Calculated properties

- TaN(100) (cubic, clean, distorted), surface Ta atom (bonded to 5 N, and to O and C of the adsorbate; 0.6 Å below the adsorbate-free surface's top heavy atom; one of 2 alike) beside intact adsorbed Mo(CO)6, adsorbed at a surface density of 0.65 × 10¹⁴ per cm²: RPBE ΔSCF on r2SCAN+rVV10 geometries (remark: its lab check passed, but had no case like this; the thin slab distorts; the surface is metastable, as it has a lower form; the slab is probably too thin, so it may be 0.4 eV off; its calibration, in a metal, may not carry over) BE(Ta 4f7/2) relative to the Fermi edge with single-line experimental calibration 23.98 eV
- pristine tantalum (110) substrate, surface Ta atom (bonded to H and 10 Ta; level with the adsorbate-free surface's top heavy atom; one of 2 alike) beside reacted H2O (split into OH (on Ta) and H (on Ta)), adsorbed at a surface density of 0.81 × 10¹⁴ per cm²: PBEsol ΔSCF on r2SCAN+rVV10 geometries (remark: other products may be lower) BE(Ta 4f7/2) relative to the Fermi edge with single-line experimental calibration 22.00 eV, binding energy offset of the tantalum 4f7/2 photoemission peak from the substrate's own peak 0.44 eV
- a-SiO2 functionalized with OH at 4.1 groups/nm², Ta atom (in C10H31N5Ta; bonded to 5 N, and to O of the surface) of reacted Ta(NMe2)5 (turned into C10H31N5Ta (with H from the slab, on O)), adsorbed at a surface density of 0.69 × 10¹⁴ per cm²: r2SCAN ΔSCF on r2SCAN+rVV10 geometries (remark: its lab check passed, but had no case like this; one small patch, and a learned potential made the glass; the surface is metastable, as it has a lower form; its calibration, in a metal, may not carry over; other products may be lower; less sure for a transition metal in a compound) Ta 4f7/2 core ionization energy (relative to the vacuum level of the surface with no adsorbate, calibrated using one experimental peak) 29.98 eV